Simulation summary

1. NbHf4C2N3 (space group Cm), Si atom occupying a C lattice site (site 1 of 2), 1/6 substitution: HSE06 N(E) within ~0.4 eV of EF 0.225 states/eV per atom
2. Sr2Ag3InGa4 (space group P-4m2), neutral In interstitial, 30-atom cell: HLE17 N(E) within ~0.4 eV of EF 0.415 states/eV per atom
3. In2HgAgPd4Sc8 (space group P2/m): HSE06 N(E) within ~0.4 eV of EF 0.497 states/eV per atom
4. MoMnCo2 (space group P4/mmm), Zn substituting for Mn, 1 in 8: PBEsol N(E) within ~0.4 eV of EF 0.898 states/eV per atom, spin polarisation in the vicinity of the Fermi level -2.47 %, M_tot per cell 6.342 Bohr magnetons, largest single-site spin moment (m_max) 1.349 Bohr magnetons
5. AlCo2Si2 (space group P-3m1), Nb atom occupying a Co lattice site, 1/12 substitution: LDA N(E) within ~0.4 eV of EF 0.324 states/eV per atom
6. Sc8P3S4 (space group C2/m), neutral Sc vacancy (next to 3 P and 3 S), 30-atom cell: OFR2 N(E) within ~0.4 eV of EF 0.391 states/eV per atom
7. Cr2FeSrO8 (space group P-3m1): PBEsol N(E) within ~0.4 eV of EF 0.265 states/eV per atom, spin polarisation in the vicinity of the Fermi level -97.43 %, largest single-site spin moment (m_max) 3.418 Bohr magnetons
8. NiPd2Cd4 (space group I4/mmm): r²SCAN N(E) within ~0.4 eV of EF 0.376 states/eV per atom
9. Co2CsSe2 (space group I4/mmm): WC N(E) within ~0.4 eV of EF 0.930 states/eV per atom
10. Pt3Sn2 (space group Pnma): HISS N(E) within ~0.4 eV of EF 0.261 states/eV per atom
11. Mg5Pt6Al (space group Immm): rev-vdW-DF2 N(E) within ~0.4 eV of EF 0.231 states/eV per atom
12. SnZn2Pd4Ge (space group P4/mmm): optB88-vdW N(E) within ~0.4 eV of EF 0.370 states/eV per atom
13. In6Te4SeS3 (space group P1): PBEsol N(E) within ~0.4 eV of EF 0.251 states/eV per atom
14. BaCuBi (space group P-6m2), neutral Bi-on-Cu antisite, 24-atom cell: r²SCAN N(E) within ~0.4 eV of EF 0.273 states/eV per atom
15. PdPtSi (space group Pnma), Au atom occupying a Pd lattice site, 1/8 substitution: r²SCAN N(E) within ~0.4 eV of EF 0.174 states/eV per atom
16. Sn3Si3CGe5 (space group Cm), P atom occupying a Ge lattice site (site 1 of 5), 1/15 substitution: PBEsol N(E) within ~0.4 eV of EF 0.156 states/eV per atom
17. SnZnCu2Se2Te2 (space group Fmm2), neutral Zn antisite on the Cu site, 32-atom supercell: PBEsol N(E) within ~0.4 eV of EF 0.205 states/eV per atom
18. half-Heusler BiPtYb, Pd atom occupying a Pt lattice site, 1/16 substitution: SOGGA11 N(E) within ~0.4 eV of EF 0.557 states/eV per atom
19. CsCl-type InRh (space group Pm-3m), Al atom occupying an In lattice site, 1/16 substitution: SOGGA N(E) within ~0.4 eV of EF 0.510 states/eV per atom
20. Nb2TiN3 (space group P-6m2), C atom occupying a N lattice site (next to 6 Nb), 1/12 substitution: MS-PBEl N(E) within ~0.4 eV of EF 0.505 states/eV per atom
21. Ga5Mg6N (space group R-3c), Si atom occupying a Ga lattice site (10-fold site), 1/10 substitution: r²SCAN N(E) within ~0.4 eV of EF 0.264 states/eV per atom
22. ZrTi3C2S2 (space group P3m1), neutral Zr vacancy, 32-atom cell: MGGAC N(E) within ~0.4 eV of EF 0.323 states/eV per atom
23. Mg4NiCu2 (space group R-3m), Au substituting for Ni, 1 in 4: HSE06 N(E) within ~0.4 eV of EF 0.304 states/eV per atom
24. Fe2P-type Pt2Ge (space group P-62m), Pd substituting for Pt (10-fold site), 5.56% Pd: HSE06 (remark: doubtful) N(E) within ~0.4 eV of EF 0.158 states/eV per atom
25. SrAg6Sn2 (space group P4/mmm), Pd substituting for Ag (14-fold site), 1 in 24: PBEsol N(E) within ~0.4 eV of EF 0.315 states/eV per atom
26. C15 Co2Ti: r²SCAN N(E) within ~0.4 eV of EF 1.298 states/eV per atom
27. Cu2AgI2Br2 (space group Cmm2): GFN1-xTB (tight binding) N(E) within ~0.4 eV of EF 1.925 states/eV per atom
28. InAu2Pd (space group P4/mmm), Pt atom occupying an Au lattice site, 1/16 substitution: HISS N(E) within ~0.4 eV of EF 0.310 states/eV per atom
29. InZrHf2C (space group P4/mmm), neutral H at an interstitial site, 30-atom supercell: HSE06 N(E) within ~0.4 eV of EF 0.379 states/eV per atom
30. NbTaPtS4Se2 (space group Cm): rVV10 N(E) within ~0.4 eV of EF 0.173 states/eV per atom, G_VRH 22.15 GPa, isotropic Young's modulus in the Voigt–Reuss–Hill (VRH) scheme 57.07 GPa, highest Γ-point phonon frequency of the simulation cell 358.6 cm⁻¹, formation energy referenced to the C2/m phases of PtNb2S4Se2 and PtTa2S4Se2 -0.224 meV/atom, Poisson's ratio (Hill) 0.288
31. Al2AuNb (space group P4/mmm): r2SCAN+SOC N(E) within ~0.4 eV of EF 0.339 states/eV per atom
32. In3Se (space group R-3m), S substituting for Se, 1 in 7: r2SCAN-L N(E) within ~0.4 eV of EF 0.383 states/eV per atom